At the r2SCAN level, Co diffusion via vacancies in cubic Ir (Fm$\bar{3}$m, cubic) (occupying the Ir lattice site, associated with a missing Ir atom) (remark: this method missed its lab check on differences between solutes) shows an activation energy of diffusion with equilibrium vacancies of 4.05 eV and an activation energy of diffusion at a fixed vacancy concentration of 2.39 eV.

According to optB86b-vdW on r2SCAN geometries, Al diffusion via vacancies in cubic niobium carbide NbC (Fm$\bar{3}$m, cubic) (replacing niobium, paired with a vacancy on the Nb sublattice, rich limits from elemental solids or vacancy formation energy falling to zero, secondary compounds ignored) (remark: the same calculation in r2SCAN missed its lab check; diffusion in real samples may be far faster) has a diffusion activation energy at the equilibrium vacancy concentration under Nb-rich conditions of 8.28 eV and a diffusion activation energy at the equilibrium vacancy concentration under C-rich conditions of 8.15 eV.

According to RPBE on r2SCAN geometries, Mg diffusion via vacancies in hexagonal tantalum silicide TaSi$_2$ (P6$_2$22, hexagonal) (replacing silicon, paired with a vacancy on the Si sublattice, rich limits from elemental solids or vacancy formation energy falling to zero, secondary compounds ignored) (remark: the same calculation in r2SCAN missed its lab check; diffusion in real samples may be far faster) has a diffusion activation energy at the equilibrium vacancy concentration under Ta-rich conditions of 1.98 eV and a diffusion activation energy at the equilibrium vacancy concentration under Si-rich conditions of 2.65 eV.

According to PBEsol on r2SCAN geometries, Co diffusion via vacancies in hexagonal molybdenum carbide MoC (P$\bar{6}$m2, hexagonal) (replacing molybdenum, paired with a vacancy on the Mo sublattice, rich limits from elemental solids or vacancy formation energy falling to zero, secondary compounds ignored) (remark: the same calculation in r2SCAN missed its lab check; diffusion in real samples may be far faster) has a diffusion activation energy at the equilibrium vacancy concentration under Mo-rich conditions of 9.04 eV and a diffusion activation energy at the equilibrium vacancy concentration under C-rich conditions of 8.59 eV.

At the PBEsol on r2SCAN geometries level, Mg diffusion via vacancies in orthorhombic nickel silicide NiSi (Pnma, orthorhombic) (substitutional on the Si site, paired with a Si vacancy, b < a < c setting, chemical potentials limited by the elemental phases or spontaneous vacancy formation, competing compounds neglected) (remark: the same calculation in r2SCAN missed its lab check; an upper bound; diffusion in real samples may be far faster) shows a diffusion activation energy at the equilibrium vacancy concentration under Ni-rich conditions of 2.35 eV and a diffusion activation energy at the equilibrium vacancy concentration under Si-rich conditions of 3.53 eV.

At the r2SCAN level, Fe diffusion via vacancies in cubic intermetallic NiAl (Pm$\bar{3}$m, cubic) (replacing nickel, paired with a vacancy on the Ni sublattice, rich limits from elemental solids or vacancy formation energy falling to zero, secondary compounds ignored) (remark: this method missed its lab check; an upper bound; diffusion in real samples may be far faster) shows a diffusion activation energy at the equilibrium vacancy concentration under Ni-rich conditions of 3.88 eV and a diffusion activation energy at the equilibrium vacancy concentration under Al-rich conditions of 2.82 eV.

At the PBEsol on r2SCAN geometries level, W diffusion via vacancies in tetragonal molybdenum silicide MoSi$_2$ (I4/mmm, tetragonal) (replacing molybdenum, paired with a vacancy on the Mo sublattice, rich limits from elemental solids or vacancy formation energy falling to zero, secondary compounds ignored) (remark: the same calculation in r2SCAN missed its lab check; may not be converged with the cell's size; a structure wasn't relaxed in its final electronic state; diffusion in real samples may be far faster) shows a diffusion activation energy at the equilibrium vacancy concentration under Mo-rich conditions of 10.45 eV and a diffusion activation energy at the equilibrium vacancy concentration under Si-rich conditions of 8.65 eV.

According to RPBE on r2SCAN geometries, Ag diffusion via vacancies in cubic titanium carbide TiC (Fm$\bar{3}$m, cubic) (replacing titanium, paired with a vacancy on the Ti sublattice, rich limits from elemental solids or vacancy formation energy falling to zero, secondary compounds ignored) (remark: the same calculation in r2SCAN missed its lab check; a lower path may be missing; diffusion in real samples may be far faster) has a diffusion activation energy at the equilibrium vacancy concentration under Ti-rich conditions of 7.24 eV and a diffusion activation energy at the equilibrium vacancy concentration under C-rich conditions of 6.74 eV.